Calculated properties

Crystal; Symmetry; Case; Theory; Remark; Result
N out-diffusion at the Ni/Si-terminated NiSi(010) surface; -; axis setting b < a < c, 1.7 N atoms nm⁻², from the most stable site in the 2.15–4.3 Å depth window to that in the 0–2.15 Å window; RPBE on rescaled rev-vdW-DF2 geometries; "not checked against measurements; run without spin, though it may be magnetic; the saddle leads to a state with a displaced host atom; not the effective barrier, as the route passes a lower minimum that would trap the atom"; saddle-point energy relative to the initial site, ZPE not included 0.29 eV
zincblende ZnS; -; Ag(Zn), spin magnetic moments of 1 and 0 μB in charge states 0 and -1, respectively; HSE; such energies were too low in their lab check; "vertical photoluminescence energy for electron capture at charge 0 2.53 eV; vertical absorption energy for exciting an electron from the defect at charge -1 to the conduction band 3.00 eV; vertical emission energy for radiative hole capture at charge state -1 0.37 eV; vertical photoionisation energy for hole release from charge state 0 0.85 eV"
the reaction Ir(MeCp)(chd)* → Ir(cyclo[C(CH2)CHCHCHCH])(chd)* + H* on Ir(211) precovered with 7.7 O per nm²; -; 1.82 nm² cell, chd: 1,3-cyclohexadiene; harmonic transition-state theory on optB88-vdW//rev-vdW-DF2; "the same calculation in rev-vdW-DF2 missed its lab check on clean surfaces' barriers; may be too fast, as any rise to the separated fragments isn't counted"; log10 of the reactive sticking coefficient at 300 °C, neglecting site blocking by the layer 0.0
In-Ga-Zn oxide (amorphous, 4:2:3 metal atomic ratio); -; O atom (neighbours Ga at 1.86 Å (which has 4 O), Zn at 1.99 Å (4 O), In at 2.12 Å (6 O), Zn at 2.13 Å (4 O)), pristine structure from quench run 6, 1 eV line broadening, absolute energy scale set by the measured peak of ZnO; r2SCAN with a full core hole; "such values missed their lab check; a learned potential made the glass"; "O K-edge absorption onset at a cross section of 0.25 Mb 532.63 eV; center of gravity of the O K-edge absorption from 528 to 548 eV 538.35 eV; energy position of peak 1 of 3 in the O K-edge X-ray absorption near-edge structure 536.1 eV; energy of the 2nd of 3 maxima in the oxygen K-edge X-ray absorption spectrum 537.8 eV; O K-edge absorption peak energy (3rd of 3 peaks) 543.1 eV"
In-Ga-Zn oxide (amorphous, 2:1:3 metal atomic ratio); -; O atom (neighbours Zn at 1.94 Å (which has 5 O), Zn at 1.94 Å (4 O), In at 2.15 Å (6 O), In at 2.28 Å (5 O)), pristine structure from quench run 4, 1 eV line broadening, absolute energy scale set by the measured peak of ZnO; r2SCAN with a full core hole; "not checked against measurements; a learned potential made the glass"; "oxygen K-edge photoabsorption cross section at peak 1 of 2 0.79 Mb; σ_abs at O K-edge peak 2 of 2 0.93 Mb"
InP (F-43m) with Hf on 3.12% of the In sites (6.1×10²⁰ cm⁻³); -; periodic array of neutral dopants, at the undoped r2SCAN+rVV10 lattice, no spin-orbit coupling; r²SCAN; "not checked against measurements; dopant states pin the Fermi level, so the carrier count is an estimate"; "total moment μ_tot per dopant 0.90 μB; Hf magnetic moment 0.37 μB; magnetic moment on the nearest neighbors of Hf -0.02 μB"
Sr-doped polar orthorhombic (Pca2_1) Hf0.5Zr0.5O2 with Sr on 3.12% of cation sites, compensating vacancies on 1.56% and uncompensated vacancies on 3.12% of the O sites; -; fully relaxed Zr16Hf15SrO61 supercell, one special quasi-random structure; GGA-PBEsol; not checked against measurements; "mean static relative permittivity at constant strain 25.6; ε_∞ (mean) 5.80; ε_a at fixed strain (static, long axis) 23.2; static dielectric tensor component ε_22 at constant strain 27.3; static dielectric tensor component ε_33 at fixed strain, with 3 along the polar axis c 26.4"
the reaction SiH3N(CH3)2* → N(CH3)2* + SiH3* on Ni-terminated δ-Ni2Si(100) (axes b < a < c) precovered with 13.4 Si per nm²; -; 1.05 nm² cell; harmonic transition-state theory on RPBE//rev-vdW-DF2; "the surface itself rearranges; may be too fast, as any rise to the separated fragments isn't counted; the reactant is unbound in this method, so this means little"; "log10 of the forward rate constant in s⁻¹ at 200 °C 7.5; log10 of the forward rate constant in s⁻¹ at 300 °C 8.4; log10 of the forward rate constant in s⁻¹ at 400 °C 9.1"
Co(CO)3(NO) adsorbed on Si-terminated CoSi2(111) precovered with 3.6 CO per nm²; -; 1.12 nm² cell; rev-vdW-DF2; -; "q_ads (Bader) -0.63 e; change in work function due to adsorption -0.02 eV"
4H-SiC; P63mc; Cl on C's site next to interstitial H, on the hexagonal site of C, net spin 1 μB at charge +1 and 0 μB at charge 0, in a metastable form at charge +1; HISS; such values missed their lab check; "ΔE_rel at q = +1, initial geometry q = 0 0.58 eV; Huang–Rhys factor in charge state +1, starting from the geometry of charge state 0 8.8; effective phonon energy at charge +1, +1/0 configuration coordinate 61 meV; ΔE_rel at q = 0, initial geometry q = +1 0.41 eV; Huang–Rhys factor in charge state 0, starting from the geometry of charge state +1 6.0; effective phonon energy at charge 0, +1/0 configuration coordinate 61 meV"
the reaction Rh(acac)3* → Rh(CH3C(O)CHC(CH2)O)(acac)2* + H* on Rh(211) precovered with 10.1 H per nm²; -; 1.78 nm² cell, acac: acetylacetonate; harmonic transition-state theory on optB88-vdW//rev-vdW-DF2; "the same calculation in rev-vdW-DF2 missed its lab check on clean surfaces' barriers; may be too fast, as any rise to the separated fragments isn't counted"; "log10 of the forward rate constant in s⁻¹ at 200 °C 6.7; log10 of the forward rate constant in s⁻¹ at 300 °C 7.8; log10 of the forward rate constant in s⁻¹ at 400 °C 8.6"
In-Ga-Zn oxide (amorphous, 1:1:4 metal atomic ratio); -; hydroxyl's O at an O vacancy holding two H (charge +2); HSE06 ΔSCF on r2SCAN geometries; "a learned potential made the glass; without the cell's charged background, about 0.2 eV higher per unit of positive charge; some sites aren't minima in HSE06"; "average O 1s binding energy shift of 6 sites with respect to the O average in the defect-free film 1.45 eV; O 1s core-level binding energy shift relative to the O average in the defect-free film (minimum over 6 sites) 0.86 eV; highest of 6 site-resolved oxygen 1s binding-energy shifts, with the oxygen mean in the defect-free film taken as zero 1.99 eV"
aqueous conversion of [TaO(H2SiO4)(OH)3(H2O)]²⁻ (distorted octahedral, singlet, ligand bound by 1 O, protonated at O ×2) to [TaO(H3SiO4)(OH)4]²⁻ (octahedral, singlet, ligand bound by 1 O, protonated at O ×3); -; "balanced by liquid water; ligand, in any protonation state: silicate"; r2SCAN-D4/SMD//B3LYP-D4 with no outer waters; not checked against measurements; ΔG°(25 °C) -2.3 kJ/mol
initially bare GaN(10-10), after replacing 6.1 N per nm² by 3 F each; -; surface unit cell of 0.99 nm²; r2SCAN+rVV10; a rebuilt layer, which a real surface needn't reach; number of back bonds broken in the simulation cell 1
OsAl; Pm-3m, No. 221; free-standing 1.91 nm thick (110) film, at 300 K, for charge transport in the [001] direction in a slab of 9 atomic planes; RPBE on rescaled r2SCAN geometries; not checked against measurements; "ballistic conductance per unit width G/W 27.5 G₀/nm; specific ballistic conductance G_b/A 1.11 ×10¹⁵ S/m²; Sharvin conductance per unit area relative to the bulk value 0.897; conductivity relative to bulk at the same constant relaxation time 0.700"
α-cristobalite SiO2(101) with 4.9 single silanols per nm²; -; "band of the C-H stretch of CH3 bonded to N (the lower in wavenumber of 2 such; one mode per cell) at the reacting site after the step La-O-H* + Hf(NMe2)4 → La-O-Hf(NMe2)3* + HNMe2 (earlier: LaCp3 binds at O-H and loses Cp as CpH, then H2O replaces the grafted group's Cp with OH, releasing CpH (twice)), 1.6 nm² cell"; GGA-PBEsol; "not checked against measurements; another conformer than in r2SCAN+rVV10; other bonds also changed, which the equation doesn't show; the product may have lower forms; rough, from few k-points"; total in-plane IR intensity per cell (both components added) 92 km/mol
ferroelectric orthorhombic HfO2; -; Fe(i); HSE; "a lower state may be missing; less sure for a partly filled d or f shell; the host's gap may be too narrow; this method missed its lab check"; "(+3/+4) charge transition level above the VBM 0.99 eV; (+3/+4) charge transition level below the CBM 5.11 eV; (+2/+3) charge transition level above the VBM 2.03 eV; (+2/+3) charge transition level below the CBM 4.06 eV; (+1/+2) charge transition level above the VBM 3.21 eV; (+1/+2) charge transition level below the CBM 2.89 eV"
Se-doped layered hexagonal Zn0.67Mg0.33O, held flat, with Se on 2.08% of anion sites; -; fully relaxed Zn32Mg16O47Se supercell, one special quasi-random structure; DFT-LDA; not checked against measurements; "lattice constant a 3.415 Å; c 4.357 Å"
fluorinated anatase TiO2(001), with 4.7 terminal F per nm², after replacing 1.6 O per nm² by 2 F each; -; 1.28 nm² cell; r2SCAN+rVV10; a rebuilt layer, which a real surface needn't reach; "initial-state mean Bader charge of the surface titanium atoms that go on to bond 1 added F 2.35 e; post-modification mean Bader charge of surface Ti bound to 1 added F 2.43 e; pre-modification average Ti–O back-bond distance (bonds that remain unbroken) at surface Ti sites that bind 1 added F 1.975 Å; mean Ti–O back-bond length after modification, intact back bonds of surface Ti bonded to 1 added F 1.997 Å"
hydroxylated (010) surface of β-Ga2O3 with OH densities of 5.8 nm⁻² (terminal) and 5.8 nm⁻² (bridging); -; "C atom (in CHO2; bonded to H and 2 O) of reacted HCOOH (split into CHO2 (on Ga) and H (on O)), at a coverage of 0.73/nm²"; r2SCAN ΔSCF on r2SCAN+rVV10 geometries; "not checked against measurements; other products may be lower"; ΔE_IS(C 1s) relative to C bonded to H and 2 O in gaseous HCOOH -0.09 eV
gaseous Mg(NH2)(OtBu); -; name: amido(tert-butoxo)magnesium; G0W0@ωB97X-D3(BJ)//ωB97X-D3(BJ); -; IE of occupied level 1, numbered from the top with degenerate levels merged 9.0 eV
amorphous gallium-zinc oxide (1:1 Ga:Zn); -; "Zn atom (with a share of the trapped electrons; neighbours O at 1.96, 2.01 and 2.21 Å; nearest metal Ga at 2.38 Å; 1.82 Å from the defect) at an O vacancy with one H 4.0 Å away (charge -1; as H on metal; the missing O was bonded to 2 Ga and 2 Zn; the metals nearest to the vacant site are Ga at 1.3 Å, Zn at 1.8 Å, Zn at 2.1 Å, Zn at 3.2 Å and Zn at 3.4 Å)"; r²SCAN; "not checked against measurements; a learned potential made the glass; metals trap two of the electrons; without the cell's charged background, about 0.2 eV higher per unit of positive charge; with the core hole its sign may differ"; "initial-state chemical shift of the Zn 1s binding energy from its mean in the defect-free film 0.19 eV; initial-state chemical shift of the Zn 1s XPS binding energy from the same atom's defect-free value 0.72 eV"
HfZrO4; P-1, No. 2; K(Hf), atomically ordered alloy; DD-RSH-CAM; a charge may not be stable; "(0/+1) charge transition level above the VBM 2.00 eV; (0/+1) charge transition level below the CBM 4.53 eV; (-1/0) charge transition level above the VBM 2.02 eV; (-1/0) charge transition level below the CBM 4.50 eV"
Al8SbAs7; F-43m, No. 216; Cl(As), ordered alloy, 24g site, 4 Al neighbours at a mean 2.47 Å; DD-RSH-CAM; -; "highest stable charge state 2 e; lowest stable charge state 0.00 e"